Calculations on the point defect Niᵢ in c-Si (uncharged) with HSE06 (remark: rough, as an atom is too loosely held to be harmonic) yield a force constant k of the Ni–Si stretch (3 nearest Si atoms) of 4.2 eV/Å² and a bond-stretching force constant k between Ni and its 4th through 6th closest Si atoms of 3.4 eV/Å².